Calculated properties

1. trigonal Mo3SnS7Te in P3m1, trigonal, Sb_Mo defect (site 1 of 3), dopant: Sb, 16.7%: HSE06 electronic DOS in a window of about ±0.4 eV centered on the Fermi energy 0.085 states/eV per atom
2. cubic W4AlSe8 in F-43m, cubic, (001) surface plane, 15.2 Å thick: HSE03 E_vac − E_F 4.69 eV
3. orthorhombic MgZn2Te3 in C222_1, orthorhombic, (110) surface plane, 5.9 Å thick: PBEsol surface energy per unit area 0.33 J/m2
4. orthorhombic tantalum pentoxide (Ta2O5) in Pmmn, orthorhombic, vanadium incorporated on the tantalum sublattice, dopant: V, 12.5%: HSE06 calculated largest eigenvalue gap in the neighborhood of the Fermi level 3.204 eV, calculated HOMO-LUMO energy gap ΔE_HL 3.204 eV [experiment: Ta2O5 (phase not stated): band gap 4.0 eV (n-type)]
5. LiNbO3-type magnesium titanate in R3c, rhombohedral, Pt_Ti defect, 1/8 substitution: r2SCAN lattice constant a 5.079 Å, c 13.73 Å, mean distance between the dopant and its 3 nearest neighbours 2.015 Å, change in average atomic volume 0.362 %
6. monoclinic Ag2HgGeSSe3 in Cm, monoclinic, (010) surface plane, 16.6 Å thick: HSE06 VBM depth below vacuum 6.41 eV
7. rhombohedral Ca3Ag7Zn2 in R-3m, rhombohedral: r²SCAN+D3(BJ) electronic DOS in a window of about ±0.4 eV centered on the Fermi energy 0.445 states/eV per atom
8. tetragonal RbKCaH4 in I4mm, tetragonal, (100) surface plane, 11.0 Å thick: HSE06 surface energy per unit area 0.27 J/m2
9. monoclinic RuRh2Pt6 in C2/m, monoclinic: MACE-MPA-0 (machine-learned potential) ΔE_f -0.01 eV per atom
10. beta-Na2ThF6, neutral V_F defect (12-fold site), simulation box of 27 atoms: TASK net μ_spin per cell 1 μ_B, largest single-site spin moment (m_max) 0.216 μ_B
11. rhombohedral Co5Pd3 in R3m, rhombohedral, Cu_Co defect (site 3 of 5), dopant: Cu, 20%: PBEsol electronic DOS in a window of about ±0.4 eV centered on the Fermi energy 1.064 states/eV per atom, spin polarisation near the Fermi level -62.79 %, net μ_spin per cell 8.006 μ_B, largest single-site spin moment (m_max) 1.946 μ_B
12. monoclinic La6Ru2Zn in C2/m, monoclinic, (010) surface plane, 5.2 Å thick: MACE-MPA-0 (machine-learned potential) surface energy per unit area 0.43 J/m2
13. monoclinic In4Al4P7As in P2, monoclinic, Sn_P defect (site 3 of 5), 1/14 substitution: DD-r²SCANH (remark: doubtful) calculated largest eigenvalue gap in the neighborhood of the Fermi level 0.642 eV, net μ_spin per cell 1 μ_B
14. V2CS in R-3m, neutral S vacancy, 28-atom cell: LDA electronic DOS in a window of about ±0.4 eV centered on the Fermi energy 0.750 states/eV per atom
15. hexagonal ZrNiCuAl in P-6m2, hexagonal: optPBE-vdW electronic DOS in a window of about ±0.2 eV centered on the Fermi energy 0.649 states/eV per atom
16. CuHg2AlS4 in I-4: HSE06 (remark: doubtful: the differences between the cells may be largely numerical noise or rounding) Hill-averaged shear modulus G_H 25.43 GPa, Hill-averaged Young's modulus 67.25 GPa, C11 85.26 GPa, C12 54.41 GPa, C13 52.32 GPa, C33 79.57 GPa
17. trigonal PdAuSb2 in P-3m1, trigonal, (10-10) surface plane, 14.7 Å thick: r²SCAN+SOC surface energy per unit area 0.55 J/m2
18. trigonal Ni6Cu3Sn2Sb in P-3m1, trigonal, Au_Ni defect (next to 4 Cu, 1 Sb and 3 Sn), 1/24 substitution: PBEsol substitution energy E_sub 0.82 eV
19. tetragonal YAgIn5 in P4/mmm, tetragonal: r²SCAN+rVV10 ΔE_f -0.30 eV per atom
20. tetragonal Hg2SeTe in I-42d, tetragonal, (110) surface plane, 9.0 Å thick: HSEsol calculated band-gap energy 1.26 eV
21. In3Ga3Se4Te2 in Cm: r²SCAN+D4 (remark: doubtful: it includes the strain energy of another functional's geometry) ΔE_f -0.56 eV per atom
22. tetragonal NiAl8 in I4/mmm, tetragonal: revTPSS electronic DOS in a window of about ±0.4 eV centered on the Fermi energy 0.429 states/eV per atom
23. hexagonal La2O3 in P-3m1, (10-11) surface, 11.8 Å film: r²SCAN+D3(BJ)-ATM+SOC VBM depth below vacuum 2.38 eV
24. trigonal ZrPdAs in P31m, trigonal, Bi_As defect (next to 3 Pd and 6 Zr), 1/9 substitution: BLYP (remark: doubtful: the average over energy may be far from the value at the Fermi level itself, and can even change the other way) electronic DOS in a window of about ±0.4 eV centered on the Fermi energy 0.615 states/eV per atom